DFT results

[rev-vdW-DF2] Cr₃Ni (Cmmm): density of states within about 0.2 eV of the Fermi level = 0.996 states/eV per atom, mean Fermi velocity = 3.170 10⁵ m/s
[r²SCAN] CrIr₃Ru₂ (Amm2): lattice constant a = 4.278 Å, lattice constant b = 2.705 Å, lattice constant c = 14.05 Å, density = 16.96 g/cm³, mean distance to the nearest neighbour = 2.631 Å, shortest distance from Ru to its first shell of neighbours = 2.609 Å
[PET-OMAD-S (machine-learned potential)] GeHgTe (Pmn2₁) (remark: without LO-TO splitting): top optical phonon = 159 cm⁻¹
[PET-OMat-S (machine-learned potential)] AlHg₂NaS₄ (I4̄2m): shear modulus (Hill average) = 13.23 GPa, Young's modulus (Hill average) = 36.14 GPa, elastic constant C11 = 64.39 GPa, elastic constant C12 = 39.70 GPa, elastic constant C13 = 40.43 GPa, elastic constant C33 = 44.57 GPa
[HSE06] CuLi₇ (Pmmm) (remark: doubtful: it includes the strain energy of another functional's geometry): energy relative to the Cmmm structure = 0.04 meV/atom
[PBEsol] MgBeZn4Se6 (P3m1): energy of formation = -0.74 eV per atom
[r2SCAN+rVV10] HfPtSe₆Zr (Cm) (remark: doubtful): mean electron mass = 1.15 electron masses
[r²SCAN] ordered ZnSe₀.₂Te₀.₈ (Cm), uniaxial strain ∥ [001]: +2%: volume = 27.6 Å³ per atom
[LDA] Al₄Co₂NiPt (Pmm2): net moment = 0.04 μB per atom
[PET-OMAD-S (machine-learned potential)] ordered Ga₀.₆₂₅Al₀.₃₇₅P₀.₁₂₅Sb₀.₈₇₅ (Pmm2): energy of formation = -0.14 eV per atom
[AM05] Al₃Ni₂ (I4/mmm): energy of formation = -0.53 eV per atom [measured: Al3Ni2 (hexagonal, P-3m1): formation enthalpy -282.4 kJ/mol (298 K)]
[HSE06] Ag₂FeS₄Sn (Fmm2): computed band gap = 1.45 eV
[LDA] CoGa₈Ni₃Sc₄ (Cm): density of states within about 0.4 eV of the Fermi level = 0.521 states/eV per atom
[vdW-DF-cx] GaMg (C2/m), uniaxial strain ∥ [001]: +1.6%: density of states within about 0.2 eV of the Fermi level = 0.393 states/eV per atom, mean Fermi velocity = 10.27 10⁵ m/s
[PBEsol] AlGa₄N₆P (R3): hole mass (harmonic mean over directions) = 1.127 m_e, shear modulus (Hill average) = 55.74 GPa, Young's modulus (Hill average) = 150.9 GPa, elastic constant C11 = 291.2 GPa, elastic constant C12 = 121.8 GPa
[PBEsol] Ba₂Sb₂Sn (Immm), in the unit cell of Ba₂SnBi₂: density of states within about 0.2 eV of the Fermi level = 0.469 states/eV per atom